DFT results

| compound | symmetry | case | functional | E(ε) − E(0) [meV/atom] | σ (uniaxial, tension positive) [GPa] |
|---|---|---|---|---|---|
| Ge3Si3Sn4 | Imm2 | -1.5% [001] uniaxial strain | GGA-PBE | 1.291 | -0.969 |
| Ga3AlO6 | Cm | +1.5% uniaxial strain along [001], other dimensions held | SevenNet-0 (machine-learned potential) | 2.168 | 4.357 |